Formula & Space group & Case & Method & Remark & Result \\
\hline
bare Pd(111) following chlorine adsorption, 15.3 × 10¹⁴ cm⁻² Cl added & - & removal of one surface atom as Pd(g), 0.79 nm² cell & RPBE//r²SCAN+rVV10 & not checked against measurements; a rebuilt layer, which a real surface needn't reach; an upper bound; its electronic state is in doubt; r2SCAN+rVV10's magnetism here may be an artefact & lowest removal energy found among the sites, with any ligands supplied by the surface 3.00 eV \\
β-Si$_3$N$_4$(0001) with a mixed termination of 6.0 NH$_2$ nm⁻² and 6.0 NH nm⁻² & - & etch step (*N)2(*NH)Si(OH) + H2O(g) + NH3(g) → (*N)(*NH)Si(OH)2 + *NH + NH3(g) (H2O breaking the Si-N back bond (to *N), with NH3 as the proton's relay), 1.50 nm² cell & RPBE//r²SCAN+rVV10 & r2SCAN+rVV10 missed its lab check on barriers & ΔE‡ relative to the adsorbed reactants 2.69 eV; relative TS energy (separated reactants = 0) 2.32 eV; transition-state energy relative to the adsorbed products 0.60 eV; overall energy barrier (largest increase from any state to a subsequent one, including desorption) 2.69 eV \\
the reaction Al(CH3)3* → Al(CH3)2* + CH3* on Al/Ir-terminated IrAl(110) precovered with 9.8 F per nm² & - & 1.02 nm² cell & optB88-vdW//rev-vdW-DF2 & the same calculation in rev-vdW-DF2 missed its lab check on clean surfaces' barriers; the surface itself rearranges; the layer rearranges into a higher form than its reference, and a lower one may exist; an adsorbed state may be short-lived; it may split as it lands; the layer has a lower arrangement that the search missed; the search may have missed a lower arrangement of the layer; may include a further rebuilding of the surface; an earlier saddle may be higher & energy barrier for the surface reaction from the adsorbed initial state 0.12 eV \\
aqueous cleavage of the Si-Si bond of Si(OH)$_3$-SiH$_2$PH$_2$ (a cluster model of phosphorus-doped silicon) by HF$_2$⁻ & - & 3 further explicit waters, etchant at 1 mol/L, associative path & r²SCAN-D4/SMD//B3LYP-D4 & this method missed its lab check & relative Gibbs energy of the pre-reactive complex (25 °C, separated reactants as zero) 4.3 kJ mol⁻¹; Gibbs free energy difference ΔG at 25 °C of transition state 1 (Si-F formation accompanied by H transfer) with respect to the sum of the isolated reactants 41.2 kJ mol⁻¹; free-energy difference at 25 °C (first intermediate, an adduct, minus separated reactants) 27.6 kJ mol⁻¹; ΔG$_{TS2}$ (Si-Si breaking, T = 25 °C, relative to the free reactants) 51.2 kJ mol⁻¹; free energy of intermediate 2, with the bond cleaved and a new group on the centre, relative to the isolated reactants at 25 °C 17.9 kJ mol⁻¹; free energy of the product complex with respect to the isolated reactants at 25 °C -112.3 kJ mol⁻¹ \\
the gas-phase dissociative electron attachment e⁻ + GaH(NMe2)2 → GaH(NMe2) + NMe2⁻ & - & - & CCSD(T)//ωB97X-D3(BJ) & not checked against measurements & thermodynamic energy threshold E$_{thr}$ at 0 K 2.81 eV \\
the reaction Cu(hfac)(cod)* → Cu(hfac)* + cod* on Al-terminated θ-CuAl2(001) precovered with 1.6 CH3CH(CH2)CH3 per nm² & - & 1.83 nm² cell, cod: 1,5-cyclooctadiene, hfac: hexafluoroacetylacetonate & rev-vdW-DF2 & the layer has a lower arrangement that the search missed; the saddle has no imaginary mode on a rigid slab; the surface itself rearranges; the layer rearranges into a lower form than its reference; further bonds break past the saddle & r(Cu···C) of the scissile bond in the transition structure 3.53 Å; Bader charge on the adsorbate in the transition state (net) -3.12 e; ΔE$_{ZPE}$‡ for the forward reaction -0.03 eV \\
non-crystalline In-Ga oxide of metal composition In:Ga = 2:1 & - & In atom (bonded to 5 O; 2.91 Å from the defect) at interstitial H (charge -1; as H on metal; nearest metals Ga at 1.7 Å, In at 1.9 Å, In at 2.9 Å, In at 3.2 Å and Ga at 3.6 Å) & HSE06 on r²SCAN geometries & such values missed their lab check, which had only other elements; a learned potential made the glass; usually not the lowest form at this charge & ¹¹⁵In C_Q 162 MHz \\
SnSSe(Se-Sn-S)/PtSe$_2$ in AbC AbC stacking, SnSSe on top and its atoms listed from the bottom & - & sites lettered from the bottom, anions in capitals, strained to a common lattice & HSE06-D3(BJ) on r²SCAN+rVV10 geometries & not checked against measurements & electrostatic potential step Δφ across the slab (vacuum above minus below) -181.9 mV \\
a single O adatom on bare RuO2(110) & - & - & rev-vdW-DF2 & not checked against measurements & E$_{ad}$, free-atom reference (negative for exothermic adsorption) -4.273 eV \\
zircon-type hafnium(IV) silicate & - & Sb at the Hf position, net spin 0 μB at charge -3 and 1 μB at charge -4 & r²SCAN & one charge is never the lowest (negative U) & ΔQ (-3/-4) 3.75 amu^½ Å; largest shift in atomic position between the relaxed -3 and -4 charge states 0.27 Å \\
formation of neutral [Pt(C$_3$H$_2$O$_4$)(H$_2$O)$_2$] plus H$_2$O and H⁺ from the [Pt(C$_3$H$_3$O$_4$)(H$_2$O)$_3$]⁺ cation in water & - & ligand, in any protonation state: malonate & ωB97M-V/SMD//B3LYP-D4 with 12 explicit outer waters plus a DLPNO-CCSD(T) correction found without them & the same calculation in ωB97M-V/SMD missed its lab check; the method's mean absolute error on like measurements is 1.9 log units & acid ionization constant (pK_a) at 25 °C -2.5 \\
N2 adsorbed on Rh(111) precovered with 1.9 acac per nm² & - & 1.57 nm² cell, acac: acetylacetonate & rev-vdW-DF2 & this method missed its lab check on clean surfaces & adsorption energy, with more negative values meaning stronger binding -0.68 eV \\
amorphous Ga-Zn oxide (Ga:Zn = 1:5) & - & Zn atom (bonded to 4 O; 3.41 Å from the defect) at an O vacancy (charge +2; the missing O was bonded to 1 Ga and 3 Zn; nearest metals Zn at 2.3 Å, Zn at 2.4 Å, Zn at 2.5 Å, Ga at 3.1 Å and Zn at 3.4 Å) & HSE06 on r²SCAN geometries & such values missed their lab check; a learned potential made the glass; includes a lasting rearrangement of the glass & ⁶⁷Zn quadrupole coupling constant (C_Q) 19.0 MHz \\
outward H diffusion at ZrSi$_2$(021) (Si-terminated) & - & axes c < a < b, 1.6 H atoms/nm², from its most stable site 2.58 to 5.16 Å deep to that up to 2.58 Å deep & rev-vdW-DF2 & not checked against measurements & overall ΔE‡ (no ZPE correction) 0.23 eV; barrier zero-point correction ΔZPE -0.04 eV; attempt frequency ν$_0$ (T = 300 °C) 9.7e+12 s⁻¹ \\
bilayer of HfSSe (S-Hf-Se from the bottom) on HfSSe (Se-Hf-S from the bottom) sliding from AcB CaB to AcB AbC stacking & - & sites lettered from the bottom, anions in capitals & r²SCAN+rVV10 & not checked against measurements & lattice constant a (taken from the isolated layer and kept fixed) 3.687 Å; absolute electrostatic potential step across an isolated HfSSe layer on this lattice 0.055 V; change in the electrostatic potential step (top vacuum minus bottom vacuum) 27.3 mV; switchable 2D polarization (half the absolute change in out-of-plane dipole moment per unit area) 0.121 pC/m; interlayer binding energy E$_b$ 16.12 meV/Å^2; barrier height along the sliding path 12.30 meV per unit cell \\
Cr adatom on Cu(100) & - & - & GGA-PBEsol & the same calculation in r2SCAN+rVV10 missed its lab check on metal adatoms & E$_{ad}$, free-atom reference (negative for exothermic adsorption) -2.674 eV \\
antiferrodistortive strontium titanium trioxide & - & Tc at the Ti position, charge +2, spin 1/2, about C1 symmetry, nucleus: Ti with 6 O at 1.89 to 2.01 Å, 3.94 Å from the atom with the most spin & HSE & hardly checked against measurements for such a metal; some of the distortion may be the host's own & ⁴⁷Ti principal hyperfine coupling constant (smallest in magnitude) 0.79 MHz; ⁴⁷Ti principal hyperfine coupling constant (intermediate in magnitude) 0.81 MHz; ⁴⁷Ti principal hyperfine coupling constant (largest in magnitude) 1.00 MHz; core-polarization contribution to the ⁴⁷Ti isotropic hyperfine coupling 0.16 MHz \\
CoSi in the amorphous state & - & melt-quenched, begun with parallel moments, atoms at rest & LDA + Kubo-Greenwood on PBEsol geometries & the same calculation in PBEsol missed its lab check on glasses; the true value may be far higher, owing to localization; a learned potential made the glass & ρ$_0$↑ with ↑ parallel to the starting moments 550 μΩ·cm; spin-resolved residual resistivity, spin antiparallel to the initial moments 550 μΩ·cm \\
zinc-blende ZnS & - & missing S atom adjacent to Na at the Zn position, charge -1 & r²SCAN & such values missed their lab check, which had only other elements & initial-state chemical shift of the Zn 2p binding energy with respect to the defect-free host, averaged over 3 atoms located 2.4 Å from the center of the defect -0.09 eV; initial-state chemical shift of the S 2p binding energy with respect to the defect-free host, averaged over 3 atoms located 3.2 Å from the center of the defect -1.07 eV; initial-state chemical shift of the S 2p binding energy with respect to the defect-free host, averaged over 6 atoms located 3.8 Å from the center of the defect -0.32 eV; initial-state chemical shift of the Zn 2p binding energy with respect to the defect-free host, averaged over 2 atoms located 4.0 Å from the center of the defect -0.47 eV; initial-state chemical shift of the S 2p binding energy with respect to the defect-free host, averaged over 3 atoms located 4.6 Å from the center of the defect -0.28 eV; initial-state chemical shift of the Zn 2p binding energy with respect to the defect-free host, averaged over 3 atoms located 5.0 Å from the center of the defect -0.47 eV \\
H$_2$O$_2$* + O* → OOH* + OH* on Mo(110) predosed to 10.7 O per nm² & - & 1.12 nm² cell & RPBE//rev-vdW-DF2 & the layer has a lower arrangement that the search missed; the layer rearranges into a higher form than its reference, and a lower one may exist; only an estimate, as no saddle converged; the clean surface's value is doubtful & transition-state energy relative to that on the clean surface, both referenced to the gas phase 1.21 eV \\
germanium & Fd$\bar{3}$m, cubic & ordered alloy with O substituting for 1 of 16 Ge atoms, neutral Ge15O cell of symmetry Imm2, in tension along [111], other stresses relaxed & r²SCAN & the cell distorts with no load, and only one orientation of that was followed & σ$_{true}$ at 15% tensile strain 11.1 GPa; σ$_{true}$ at 17.5% tensile strain 11.4 GPa; σ$_{true}$ at 20% tensile strain 11.3 GPa; σ$_{true}$ at 22.5% tensile strain 10.3 GPa \\
amorphous phase of InGaZnO$_4$ & - & reaction In-O + NH3 → In-NH2 + H-O of one molecule with one In-O bond, at one 2.13 Å bond picked as typical, with the attacked In bonded to 5 O, and the leaving O to 1 Ga, 2 Zn and 1 In at angles of 110°, 114° and 116° to the bond & PBE0-D3(BJ) on r²SCAN+rVV10 geometries & barely checked against measurements; a learned potential made the glass; other bonds change too; probably about 0.2 eV too low, to judge by coupled cluster on molecules; the search is unsure in glasses with a metal; includes the molecule's move from another atom, where it may react more easily & E$_{act}$ with respect to the molecule's most favorable state next to the bond 1.93 eV \\
hydroxylated β-Ga$_2$O$_3$ substrate, (010) face, OH site density 5.8 nm^-2 (terminal) and 5.8 nm^-2 (bridging) & - & reaction O-H* + Ga(iPr)3 → O-Ga(iPr)2* + C3H8 (first ligand exchange), 1.37 nm² cell & RPBE//r²SCAN+rVV10 & not checked against measurements & ΔE$_{ads}$ before reaction (negative if bound) 0.52 eV; reaction energy ΔE, separated reactants → separated products -0.74 eV; reaction energy from separated reactants to separated products, best site found -1.29 eV; E$_{rxn}$ with the gaseous product still adsorbed, relative to the separated reactants -0.51 eV; desorption energy of the gas-phase product -0.23 eV \\
a single Pd adatom on monolayer 1T-PtS2 & - & - & GGA-PBEsol & the same calculation in r2SCAN+rVV10 missed its lab check on barriers & minimum activation energy for surface diffusion by hopping 0.108 eV \\
model of the nitrided SiO$_2$–4H-SiC(11$\bar{2}$0) interface & - & O atom (bonded to 2 Si at 1.60 to 1.62 Å with an angle of 123°; 5.4 Å from the defect's centre; 3.3 Å into the amorphous SiO2 from the other interface) at interstitial H (charge -1; 3.5 Å into the amorphous SiO2 from the interface) in a stack & r²SCAN ΔSCF on HSE06 geometries & atoms' shifts narrowly missed their lab check; one small model of the interface & O 1s chemical shift from the average binding energy in the bulk-like region of the amorphous SiO$_2$ in the absence of the defect -0.71 eV \\
a single Mn adatom at a close-packed step of Ir(100) & - & - & GGA-PBEsol & the same calculation in r2SCAN+rVV10 missed its lab check on barriers & hop barrier on the terrace at the top of the step 0.820 eV; activation energy for adatom hopping along the foot of the step 0.649 eV; step-down diffusion barrier via the hopping mechanism, relative to the upper-edge site 1.170 eV; Ehrlich–Schwoebel barrier for hopping (step-descent saddle energy minus terrace saddle energy) 0.388 eV \\
wurtzite zinc monoxide & - & Al at the Zn position adjacent to Ag at the Zn position, charge 0, atom: O with 1 Al at 1.74 Å, 2 Zn at 1.97 to 1.98 Å and 1 Ag at 2.37 Å, 1.7 Å from the defect & HSE06 ΔSCF on r²SCAN geometries & such values missed their lab check & change in oxygen 1s binding energy from its perfect-crystal value 0.07 eV \\
amorphous In-Ga-Zn oxide (In:Ga:Zn = 10:1:1) & - & O atom (bonded to 3 In and 1 Ga; 3.62 Å from the defect) at an O vacancy with one H 3.3 Å away (charge -1; as H on metal; the missing O was bonded to 2 Ga and 1 Zn; the metals nearest to the vacant site are Ga at 1.6 Å, In at 2.0 Å, Ga at 2.2 Å, Zn at 3.3 Å and In at 3.7 Å) & r²SCAN & not checked against measurements; a learned potential made the glass; it may ionize in a larger cell; metals trap two of the electrons, and in HSE06 such forms are almost never as stable as charge +1; includes a lasting rearrangement of the glass; without the cell's charged background, about 0.2 eV higher per unit of positive charge; with the core hole its sign may differ & O 1s binding energy shift without final-state effects, relative to the O average in the defect-free film -0.59 eV; O 1s BE shift (initial state only, same atom, defective minus pristine) -0.40 eV \\
a bilayer of α-In2Se3-type In2Te3 (fourfold side down) on α-In2Se3-type In2Te3 (fourfold side up) in AcBbA AbBcA stacking & - & sites lettered from the bottom, anions in capitals & rev-vdW-DF2 & not checked against measurements; a layer's own planes slip at some shifts, so it may keep its form only by symmetry; sensitive to the choice of valence shells & energy difference from the AcBbA BcCaB-stacked bilayer 112.22 meV per unit cell; vdW gap d$_{vdW}$ (atomic plane to atomic plane) 4.153 Å \\
bare Ru(0001) & - & band of the symmetric Ru-O stretch of O bonded to three Ru (the lower in wavenumber of 2 such; one mode per cell) at the reacting site after the step RuO4 → RuO3* + O*, 1.0 nm² cell & r²SCAN+rVV10 & the product may have lower forms & mean bond distance of the stretching bonds 1.976 Å; Cartesian interatomic force constant along the bond 9.6 eV/Å² \\
amorphous HfO$_2$ with 6.7 F atoms/nm² & - & Cl atom (bonded to Ti, and to 2 Hf of the surface) of intact adsorbed TiCl4, coverage 0.84 per nm² & r²SCAN ΔSCF on r²SCAN+rVV10 geometries & its lab check passed, but had no case like this; one small patch, and a learned potential made the glass; the surface is metastable, as it has a lower form; a bond of the surface opens & E$_B$(Cl 2p3/2) (adsorbate-free surface E$_{vac}$ = 0, calibrated to one experimental line) 204.66 eV \\
the aqueous cleavage of the Si-As bond of SiF3-AsH2 (a cluster model of arsenic-doped silicon) by HF2⁻ & - & 3 further explicit waters, etchant at 1 mol/L, associative path & ωB97M-V/SMD//B3LYP-D4 & this method missed its lab check; no saddle was found, so a constrained structure stands in for it & ΔG of TS1 for Si-F bond formation at 25 °C with respect to the separate reactants 32.2 kJ mol⁻¹ \\